Computed values

| compound | space group | measured | functional | result |
|---|---|---|---|---|
| rhombohedral Ni₆ZnGa₈ | No. 148 | - | r2SCAN meta-GGA | density ρ 7.96 g/cm³; ΔE vs. competing phases 4 meV atom⁻¹; cohesive energy (E_coh) 3.88 eV per atom; DOS(EF) 0.27 per eV per atom |
| monoclinic Ce₇Ti₄O₆Se₁₂ | No. 8 | - | r2SCAN meta-GGA | density ρ 5.94 g/cm³; ΔE vs. competing phases 22 meV atom⁻¹; cohesive energy (E_coh) 5.71 eV per atom; DOS(EF) 0.45 per eV per atom |
| tetragonal Li₂GaBS₄ | No. 82 | - | r2SCAN meta-GGA | density ρ 2.65 g/cm³; ΔE vs. competing phases 16 meV atom⁻¹; cohesive energy (E_coh) 4.03 eV per atom |
| orthorhombic perovskite terbium orthoferrite | - | density 7.657 g/cm³ (single crystal, X-ray density, X-ray diffraction) | r²SCAN+U | density ρ 7.69 g/cm³; ΔE vs. competing phases -19 meV atom⁻¹ |
| monoclinic VPd₁₅B₈ | No. 8 | - | r2SCAN meta-GGA | density ρ 9.42 g/cm³; ΔE vs. competing phases 96 meV atom⁻¹; cohesive energy (E_coh) 5.06 eV per atom; DOS(EF) 0.31 per eV per atom |
| tetragonal Ba₄SbAsO | No. 107 | - | r²SCAN+rVV10 | density ρ 5.24 g/cm³; ΔE vs. competing phases -5 meV atom⁻¹; cohesive energy (E_coh) 4.33 eV per atom |
| BaCu3O4 | Cmmm | - | r²SCAN+U | density ρ 5.44 g/cm³; ΔE vs. competing phases 9 meV atom⁻¹ |
| trigonal indium(III) selenide | No. 164 | In2Se3 (P63/mmc): density 5.67 g/cm³; In2Se3 (phase not stated): cohesive energy 3.05 eV per atom (heats of formation) | r²SCAN+rVV10 | density ρ 5.99 g/cm³; ΔE vs. competing phases 20 meV atom⁻¹; cohesive energy (E_coh) 3.33 eV per atom |
| tetragonal ThNi₂Sn₂ | No. 129 | - | r2SCAN meta-GGA | density ρ 9.89 g/cm³; ΔE vs. competing phases -5 meV atom⁻¹; cohesive energy (E_coh) 4.85 eV per atom; DOS(EF) 0.45 per eV per atom |
| monoclinic Lu₇GaW₈O₃₂ | No. 5 | - | r²SCAN+U | density ρ 9.65 g/cm³; ΔE vs. competing phases 33 meV atom⁻¹ |
| Zr4GaP | P4/mcc | - | r²SCAN+rVV10 | density ρ 6.72 g/cm³; ΔE vs. competing phases 26 meV atom⁻¹; cohesive energy (E_coh) 5.97 eV per atom; DOS(EF) 0.53 per eV per atom |
| hexagonal PrMg₅ | No. 191 | - | r2SCAN meta-GGA | density ρ 2.83 g/cm³; ΔE vs. competing phases 45 meV atom⁻¹; DOS(EF) 0.68 per eV per atom |